Calculations on monoclinic Al3 As6 Ga1 In2 [C2] with GGA-PBEsol yield a volume of 24 Å³ per atom.

With EAM (force field), we obtain for trigonal Ag1 Au3 [P-3m1] a volume of 17 Å³ per atom.

With GGA-PBE, we obtain for rhombohedral ordered YSc0.5In0.5N2 [R-3m] a volume of 13 Å³ per atom.

Calculations on ScAlN2 [P4/mmm] with PET-OMAD-S (machine-learned potential) yield a volume of 10 Å³ per atom.